| Formula | Case | Method | Remark | Result |
|---|---|---|---|---|
| Mo/N-terminated β-Mo2N(001) with adsorbed CH3F | - | optB88-vdW//rev-vdW-DF2 | the same calculation in rev-vdW-DF2 missed its lab check on binding energies | harmonic free energy of adsorption at 10 Pa (200 °C) 0.54 eV; harmonic free energy of adsorption at 10 Pa (300 °C) 0.75 eV; harmonic free energy of adsorption at 10 Pa (400 °C) 0.96 eV |
| one boron atom incorporated on the cobalt sublattice of CoSi2 at 0.7 Å below the silicon-terminated (111) face | - | rev-vdW-DF2 | - | height of B above the clean surface's top atoms -0.67 Å; displacement of B from the lattice site 0.02 Å; distance from B to the nearest Si 2.27 Å; Bader charge of B -1.21 e; largest displacement of a host atom 0.06 Å |
| aqueous C2H3O3⁻ ion | singlet, protonated at alcohol O; ligand, in any protonation state: glycolate | ωB97M-V/SMD//B3LYP-D4 with 12 explicit outer waters | - | mean total intrinsic atomic orbital charge on the outer waters -0.33 e |
| amorphous Ga-Zn oxide (Ga:Zn = 2:1) | O vacancy holding two H (charge +1; as two H on metals; the missing O was bonded to 2 Ga and 2 Zn; nearest metals Ga at 2.2 Å, Zn at 2.4 Å, Ga at 2.4 Å, Zn at 2.6 Å and Ga at 3.6 Å) | r2SCAN meta-GGA | not checked against measurements; a learned potential made the glass; this form is never the stable one in HSE06 | standard deviation of the whole ESR pattern from In, Ga and H hyperfine splittings 16.7 mT; standard deviation of the whole ESR pattern from In, Ga and H hyperfine splittings (without the nucleus that adds most) 6.5 mT; participation ratio of the spin (as a share of a cell of about 170 atoms) 0.037 |
| clean (110) surface of molybdenum | reaction [C5H4N]* + Hf(NMe2)4 → NMe2* + [C5H4N]Hf(NMe2)3* (Hf(NMe2)4 = tetrakis(dimethylamido)hafnium) at a full inhibitor layer of pyridine (bound by pyridine → C5H4N* + ½ H2; 4.6 per nm²), less one molecule per cell,, 1.54 nm² cell | rev-vdW-DF2//r2SCAN+rVV10 | not checked against measurements | reaction energy (from the separated reactants to the adsorbed products) -0.09 eV |
| aqueous-phase Si–O bond scission in the SiO2 model cluster Si(OH)3-OSiH3 by H2O with the assistance of H2PO4⁻ | 3 further explicit waters, etchant at 1 mol/L, associative path | PBE0-D3(BJ)/SMD//B3LYP-D4 | this method missed its lab check | Gibbs energy barrier at 25 °C (largest rise from the reactants or any minimum reached first) 54.5 kJ/mol; log10 of the Eyring rate per bond in s⁻¹ (25 °C, 1 mol/L of etchant) 3.2 |
| loss of Cl⁻ from TaCl5(OH2) on gas-phase electron attachment to leave neutral TaCl4(OH2) | - | ωB97M-V//ωB97X-D3(BJ) | not checked against measurements | thermochemical threshold energy at 0 K -0.04 eV |
| α-Al2O3 | Pb atom occupying an Al lattice site, charge +1, no free-carrier scattering, 1e20 defects/cm³, averaged over directions | r2SCAN + T-matrix and Boltzmann transport | this method missed its lab check on dopants that give free carriers; may not be converged in the phonon mesh | lattice thermal conductivity at 300 K (with only the defect's mass change) 27.4 W/(m K) |
| clean TiN(100) surface after uptake of 5.6 O atoms/nm² | 0.71 nm² cell | RPBE//r2SCAN+rVV10 | a rebuilt layer, which a real surface needn't reach | work function 4.50 eV; change in work function from the unmodified surface 1.86 eV |
| gas-phase reaction AuMe3(NCMe) → AuMe3 + MeCN | NCMe: acetonitrile | PBE0-D3(BJ) | - | Au-N distance to the leaving ligand in the reactant 2.092 Å; total Wiberg-Mayer bond order to the leaving ligand 0.25; relaxed force constant of the bond that breaks 120 N/m; Bader charge on the leaving ligand in the reactant 0.10 e; electronic dissociation energy to unrelaxed fragments 100 kJ/mol |
| Si(100)-(2×1), with one Cl on each dimer atom | N atom (in C2H6N; bonded to 2 C, and to Si of the surface; N-C 1.46 Å, N-surface Si 1.71 Å) of reacted Sn(NMe2)4 (split into C4H12Cl2N2Sn (with Cl2 from the slab, with no bond to the surface) and 2 × C2H6N (on Si)), coverage 0.85 per nm² | r2SCAN ΔSCF on r2SCAN+rVV10 geometries | not checked against measurements; other products may be lower | core-level N 1s binding-energy shift (relative to N bonded to 2 C and Sn in gaseous Sn(NMe2)4) -0.04 eV; initial-state part of the N 1s shift (relative to N bonded to 2 C and Sn in gaseous Sn(NMe2)4) 1.49 eV; final-state (screening) part of the N 1s shift (relative to N bonded to 2 C and Sn in gaseous Sn(NMe2)4) -1.53 eV |
| amorphous indium gallium zinc oxide with an atomic ratio of In:Ga:Zn = 2:2:1 | H atom (of a hydroxyl; nearest O at 0.969 and 2.12 Å; its O has Zn at 2.07 Å (which has 4 O), In at 2.22 Å (5 O), In at 2.32 Å (6 O)) at interstitial H (charge -1; as a hydroxyl; nearest metals Zn at 2.4 Å, Zn at 2.5 Å, In at 2.8 Å, In at 2.9 Å and In at 2.9 Å) | r2SCAN meta-GGA | such values missed their lab check, which had only other elements; a learned potential made the glass; metals trap two of the electrons, and in HSE06 such forms are almost never as stable as charge +1; includes a lasting rearrangement of the glass | quadrupole coupling C_Q of ²H 0.286 MHz; field-gradient asymmetry η 0.04 |
| pseudomorphic Mg on clean cubic TaN(100) | - | RPBE | the same calculation in r2SCAN+rVV10 missed its lab check on wetting; a soft, vacancy-free slab, unlike the real crystal; the slab's layers can slide, which moves energies by 0.2 eV | energy per atom to add monolayer 3 from the unstrained bulk metal 0.03 eV |
| a free-standing (001) film of 2 cation layers cut from polar orthorhombic (Pca21) ZrO2 | polar axis c, with 2 H2O taken up on each face per 27 Å² cell, faces named by its polarization as cut | HSE06 on r2SCAN+rVV10 geometries | not checked against measurements; the film left that phase as it relaxed, and what it became depends on the search; sensitive to the arrangement of H; the k-mesh can miss a band edge | ionisation energy (polarization's positive face) 5.98 eV; ionisation energy (polarization's negative face) 5.98 eV; electron affinity (polarization's positive face) 0.72 eV; electron affinity (polarization's negative face) 0.72 eV; calculated band gap (counting any surface states) 5.3 eV |
| amorphous In-Zn-O with In:Zn = 1:5 | Zn atom (bonded to 4 O at 1.92 to 1.99 Å), defect-free, quenched sample 1 | HSE06 on r2SCAN geometries | such values missed their lab check; a learned potential made the glass | quadrupole coupling C_Q of ⁶⁷Zn 12.4 MHz |
| polar orthorhombic (Pca21) ZrO2 with Sc on 6.25% of the cation sites and compensating vacancies on 1.56% of the O sites | (111) film at +2% biaxial strain, one quasi-random Zr30Sc2O63 cell, uniform polarization reversal with oxygen crossing the cation planes, through Pbcm | DFT (PBEsol) | not checked against measurements | switching barrier 147.0 meV per formula unit; energy of the reversed state relative to the start, with the dopants left in place -3.4 meV per formula unit; spontaneous polarization (half the charge switched along c) 70.0 μC/cm² |